First-principles data

r²SCAN predicts that a monoclinic GeIrS(100) slab in P2_1/c has an ionization energy of 5.6 eV. r²SCAN gives a tetragonal Al2SiTe(110) slab in I-42d an ionization energy of 5.1 eV. r²SCAN gives the (110) surface of SnSi2O6 in C2/c an ionization energy of 7.6 eV. r²SCAN predicts that a monoclinic AgMnInTe3(010) slab in Cm has an ionization energy of 5.4 eV. r²SCAN predicts that a tetragonal MgAs2O4(110) slab in P4_2/mbc has an ionization energy of 6.2 eV. r²SCAN gives a monoclinic K2WO4(20-1) slab in C2/m an ionization energy of 5.1 eV. r2SCAN+rVV10 gives the (110) surface plane of petzite (Ag3AuTe2) an ionization energy of 4.7 eV. r²SCAN predicts that a monoclinic Ba2(CN2)Cl2(001) slab in C2/m has an ionization energy of 5.7 eV. r²SCAN predicts that an orthorhombic ScSbS3(001) slab in Pnma has an ionization energy of 6.0 eV. r2SCAN+rVV10 gives a CuAu-ordered GaAlAs2(112) slab an ionization energy of 5.4 eV. r²SCAN gives a monoclinic Li4Ca3Ge2N6(010) slab in C2/m an ionization energy of 3.3 eV. r²SCAN predicts that an orthorhombic Mg2CdSe3(110) slab in Cmc2_1 has an ionization energy of 6.5 eV. r²SCAN gives the (001) surface of SrCdCl4 in I41/a an ionization energy of 8.0 eV. r²SCAN gives a monoclinic As2S5(100) slab in P2_1/c an ionization energy of 6.2 eV. r²SCAN gives an orthorhombic K3AuTe(041) slab in Cmcm an ionization energy of 3.6 eV. r2SCAN+rVV10 predicts that a tetragonal In11S16(110) slab in P-4m2 has an ionization energy of 6.0 eV. r²SCAN gives a rhombohedral Ra2Mg(BO3)2(0001) slab in R-3m an ionization energy of 3.3 eV. r²SCAN gives the (100) surface of CaAl4O7 in C2/c an ionization energy of 7.3 eV. r2SCAN+rVV10 predicts that a monoclinic BeSnAsP(010) slab in Cc has an ionization energy of 5.2 eV. r²SCAN gives the (11-1) surface of Sr(IO3)2·H2O in P21/c an ionization energy of 7.0 eV. r²SCAN gives a monoclinic Li3Zn3ScTi5O16(001) slab in P2_1 an ionization energy of 6.7 eV. r2SCAN+rVV10 predicts that an orthorhombic HgGaSbTe(010) slab in Pmn2_1 has an ionization energy of 4.7 eV. r²SCAN predicts that the (141) surface of Ba2La2O5 in Pnma has an ionization energy of 3.7 eV. r²SCAN predicts that the (10-14) surface of geikielite (MgTiO3) in R-3 has an ionization energy of 7.2 eV.